{"compound": "NaAlS2", "space_group": "R3m", "method": "r²SCAN50", "strong-absorption edge at α = 10 × 10⁴ cm⁻¹ [eV]": 6.741, "reflectance at 589 nm [%]": 11.15, "RI at 589 nm": 2.003, "k (589 nm)": 0.000, "RI at 193 nm": 2.578, "k (193 nm)": 0.079}
{"compound": "Hg2Sn2S3Te", "space_group": "Cm", "method": "r2SCAN", "strong-absorption edge at α = 10 × 10⁴ cm⁻¹ [eV]": 1.060, "reflectance at 589 nm [%]": 37.74, "RI at 589 nm": 3.284, "k (589 nm)": 1.657, "RI at 193 nm": 1.234, "k (193 nm)": 1.808}
{"compound": "RaPtCl6", "space_group": "R-3m", "system": "+0.75% biaxial strain in the (0001) plane", "method": "LAK", "strong-absorption edge at α = 10 × 10⁴ cm⁻¹ [eV]": 2.931, "reflectance at 589 nm [%]": 14.96, "RI at 589 nm": 2.262, "k (589 nm)": 0.001, "RI at 193 nm": 1.347, "k (193 nm)": 0.541}
{"compound": "CSe", "space_group": "Pnma", "system": "pressure: 0.5 GPa", "method": "rev-vdW-DF2", "strong-absorption edge at α = 10 × 10⁴ cm⁻¹ [eV]": 1.994, "reflectance at 589 nm [%]": 32.47, "RI at 589 nm": 3.505, "k (589 nm)": 0.682, "RI at 193 nm": 1.166, "k (193 nm)": 0.273}
{"compound": "CuAu-ordered CuInS2", "space_group": "P-4m2", "method": "MGGAC", "strong-absorption edge at α = 10 × 10⁴ cm⁻¹ [eV]": 2.257, "reflectance at 589 nm [%]": 23.08, "RI at 589 nm": 2.799, "k (589 nm)": 0.350, "RI at 193 nm": 2.419, "k (193 nm)": 1.552, "observed": "CuInS2 (chalcopyrite, I-42d): refractive index = 2.6"}
{"compound": "AuAlTiSe4", "space_group": "I-4", "method": "HSE06", "strong-absorption edge at α = 10 × 10⁴ cm⁻¹ [eV]": 2.250, "reflectance at 589 nm [%]": 32.16, "RI at 589 nm": 3.618, "k (589 nm)": 0.094, "RI at 193 nm": 2.005, "k (193 nm)": 1.292}
{"compound": "CaBi2ZrO6", "space_group": "R3", "method": "QSGW", "strong-absorption edge at α = 10 × 10⁴ cm⁻¹ [eV]": 5.256, "reflectance at 589 nm [%]": 13.74, "RI at 589 nm": 2.178, "k (589 nm)": 0.000, "RI at 193 nm": 2.834, "k (193 nm)": 0.709}
{"compound": "LaTaN2O", "space_group": "P3221", "method": "mBJ", "strong-absorption edge at α = 10 × 10⁴ cm⁻¹ [eV]": 2.684, "reflectance at 589 nm [%]": 26.50, "RI at 589 nm": 3.121, "k (589 nm)": 0.004, "RI at 193 nm": 2.294, "k (193 nm)": 1.393}
{"compound": "Al3BNP3", "space_group": "Cm", "system": "-1% (010) biaxial strain", "method": "r2SCAN", "strong-absorption edge at α = 10 × 10⁴ cm⁻¹ [eV]": 2.879, "reflectance at 589 nm [%]": 27.98, "RI at 589 nm": 3.240, "k (589 nm)": 0.129, "RI at 193 nm": 2.153, "k (193 nm)": 2.675}
{"compound": "SnGe3SSe3", "space_group": "I4mm", "method": "HSE06", "strong-absorption edge at α = 10 × 10⁴ cm⁻¹ [eV]": 1.007, "reflectance at 589 nm [%]": 59.18, "RI at 589 nm": 5.462, "k (589 nm)": 3.429, "RI at 193 nm": 1.166, "k (193 nm)": 1.929}
{"compound": "BaBi2S4", "space_group": "Cmcm", "system": "using the SrBi2S4 cell parameters", "method": "HSE06", "strong-absorption edge at α = 10 × 10⁴ cm⁻¹ [eV]": 2.476, "reflectance at 589 nm [%]": 33.46, "RI at 589 nm": 3.741, "RI at 193 nm": 1.377, "k (193 nm)": 1.615}
{"compound": "Li5AgO4", "space_group": "C2/m", "method": "TM", "strong-absorption edge at α = 10 × 10⁴ cm⁻¹ [eV]": 2.191, "reflectance at 589 nm [%]": 26.43, "RI at 589 nm": 3.098, "k (589 nm)": 0.225, "RI at 193 nm": 1.476, "k (193 nm)": 0.796}
{"compound": "Y2ScAlO6", "space_group": "R-3", "method": "HSE06", "strong-absorption edge at α = 10 × 10⁴ cm⁻¹ [eV]": 6.762, "reflectance at 589 nm [%]": 10.91, "RI at 589 nm": 1.986, "k (589 nm)": 0.000, "RI at 193 nm": 2.595, "k (193 nm)": 0.012}
{"compound": "AgAlGeS4", "space_group": "P1", "method": "r2SCAN", "strong-absorption edge at α = 10 × 10⁴ cm⁻¹ [eV]": 2.809, "reflectance at 589 nm [%]": 22.00, "RI at 589 nm": 2.742, "k (589 nm)": 0.243, "RI at 193 nm": 2.475, "k (193 nm)": 1.567}
{"compound": "epsilon-FeSi", "space_group": "P213", "system": "-1.5% biaxial strain in the (110) plane", "method": "HSEsol", "strong-absorption edge at α = 10 × 10⁴ cm⁻¹ [eV]": 1.460, "reflectance at 589 nm [%]": 45.80, "RI at 589 nm": 4.804, "k (589 nm)": 1.329, "RI at 193 nm": 3.072, "k (193 nm)": 1.898}
{"compound": "Li2CuSbS4", "space_group": "Pc", "system": "+2% (001) biaxial strain", "method": "PBEsol", "strong-absorption edge at α = 10 × 10⁴ cm⁻¹ [eV]": 1.436, "reflectance at 589 nm [%]": 17.78, "RI at 589 nm": 2.272, "k (589 nm)": 0.589, "RI at 193 nm": 1.864, "k (193 nm)": 1.739}
{"compound": "K2NiF4-type Ca2GeO4", "method": "r2SCAN", "strong-absorption edge at α = 10 × 10⁴ cm⁻¹ [eV]": 5.356, "reflectance at 589 nm [%]": 10.26, "RI at 589 nm": 1.943, "k (589 nm)": 0.000, "RI at 193 nm": 2.511, "k (193 nm)": 0.407}
{"compound": "SrAsH", "space_group": "R3m", "system": "-0.75% (0001) biaxial strain", "method": "HSE06", "strong-absorption edge at α = 10 × 10⁴ cm⁻¹ [eV]": 2.564, "reflectance at 589 nm [%]": 22.68, "RI at 589 nm": 2.819, "k (589 nm)": 0.001, "RI at 193 nm": 2.333, "k (193 nm)": 1.415}
{"compound": "ordered AlAs0.75Sb0.25", "space_group": "I-42m", "method": "PBEsol", "strong-absorption edge at α = 10 × 10⁴ cm⁻¹ [eV]": 2.313, "reflectance at 589 nm [%]": 36.84, "RI at 589 nm": 4.075, "k (589 nm)": 0.230, "RI at 193 nm": 1.014, "k (193 nm)": 2.467}
{"compound": "PbZn7S7Se", "space_group": "P3m1", "method": "PBEsol", "strong-absorption edge at α = 10 × 10⁴ cm⁻¹ [eV]": 2.250, "reflectance at 589 nm [%]": 27.66, "RI at 589 nm": 3.191, "k (589 nm)": 0.284, "RI at 193 nm": 2.140, "k (193 nm)": 2.143}
{"compound": "Mg2SnZnO4", "space_group": "P2/m", "system": "at 16 GPa", "method": "HSE06", "strong-absorption edge at α = 10 × 10⁴ cm⁻¹ [eV]": 1.755, "reflectance at 589 nm [%]": 26.49, "RI at 589 nm": 2.635, "k (589 nm)": 1.060, "RI at 193 nm": 2.010, "k (193 nm)": 1.130}
{"compound": "ScSiO", "space_group": "R-3m", "system": "using the YSiO cell parameters", "method": "HSE06", "strong-absorption edge at α = 10 × 10⁴ cm⁻¹ [eV]": 1.729, "reflectance at 589 nm [%]": 36.54, "RI at 589 nm": 3.777, "k (589 nm)": 0.993, "RI at 193 nm": 1.668, "k (193 nm)": 1.782}
{"compound": "ordered Cd0.25Mg0.75Te", "space_group": "Pmm2", "method": "r2SCAN", "strong-absorption edge at α = 10 × 10⁴ cm⁻¹ [eV]": 3.259, "reflectance at 589 nm [%]": 19.89, "RI at 589 nm": 2.610, "k (589 nm)": 0.000, "RI at 193 nm": 2.073, "k (193 nm)": 2.268}
{"compound": "In4AlP4Sb", "space_group": "Imm2", "system": "pressure: 2 GPa", "method": "MGGAC", "strong-absorption edge at α = 10 × 10⁴ cm⁻¹ [eV]": 3.050, "reflectance at 589 nm [%]": 27.32, "RI at 589 nm": 3.186, "RI at 193 nm": 1.553, "k (193 nm)": 2.565}
{"compound": "MgSnS2", "space_group": "P4/nmm", "system": "using the MgSnSe2 cell parameters", "method": "HSE06", "remark": "doubtful", "strong-absorption edge at α = 10 × 10⁴ cm⁻¹ [eV]": 1.991, "k (589 nm)": 0.780}
{"compound": "AgBC4N4", "space_group": "P-43m", "system": "+1.6% equibiaxial strain in (001), other strain components zero", "method": "GAM", "strong-absorption edge at α = 10 × 10⁴ cm⁻¹ [eV]": 4.820, "reflectance at 589 nm [%]": 5.933, "RI at 589 nm": 1.644, "k (589 nm)": 0.000, "RI at 193 nm": 2.028, "k (193 nm)": 0.011}
{"compound": "SrSbAsO6", "space_group": "P312", "system": "+4.5% shear strain between [1-100] and [0001]", "method": "DD-RSH-CAM", "strong-absorption edge at α = 10 × 10⁴ cm⁻¹ [eV]": 7.563, "reflectance at 589 nm [%]": 6.651, "RI at 589 nm": 1.695, "k (589 nm)": 0.000, "RI at 193 nm": 1.883, "k (193 nm)": 0.000}
{"compound": "Mg2Hg2Se3S", "space_group": "Pm", "method": "HSE06", "strong-absorption edge at α = 10 × 10⁴ cm⁻¹ [eV]": 2.795, "reflectance at 589 nm [%]": 20.68, "RI at 589 nm": 2.636, "k (589 nm)": 0.270, "RI at 193 nm": 2.523, "k (193 nm)": 1.256}
{"compound": "ordered Sc0.25Al0.75N", "space_group": "Amm2", "system": "Amm2-ordered", "method": "r2SCAN", "strong-absorption edge at α = 10 × 10⁴ cm⁻¹ [eV]": 4.521, "reflectance at 589 nm [%]": 15.56, "RI at 589 nm": 2.303, "k (589 nm)": 0.000, "RI at 193 nm": 2.332, "k (193 nm)": 1.450}
{"compound": "ordered Ir2Te1.25S1.75", "space_group": "P1", "system": "+2.4% equibiaxial strain in (001), other strain components zero", "method": "PBE0-1/3", "remark": "doubtful", "strong-absorption edge at α = 10 × 10⁴ cm⁻¹ [eV]": 2.107, "reflectance at 589 nm [%]": 44.41, "RI at 589 nm": 4.952, "k (589 nm)": 0.459, "RI at 193 nm": 2.075, "k (193 nm)": 2.245}
{"compound": "SiNH6F", "space_group": "R3m", "system": "at 2 GPa", "method": "r²SCAN-L", "strong-absorption edge at α = 10 × 10⁴ cm⁻¹ [eV]": 6.687, "reflectance at 589 nm [%]": 5.519, "RI at 589 nm": 1.614, "k (589 nm)": 0.000, "RI at 193 nm": 2.049, "k (193 nm)": 0.082}
{"compound": "delafossite AgAlO2", "space_group": "R-3m", "system": "under uniaxial strain of -0.75% in the [11-20] direction", "method": "r2SCAN", "strong-absorption edge at α = 10 × 10⁴ cm⁻¹ [eV]": 3.379, "reflectance at 589 nm [%]": 17.71, "RI at 589 nm": 2.453, "k (589 nm)": 0.000, "RI at 193 nm": 0.925, "k (193 nm)": 1.143}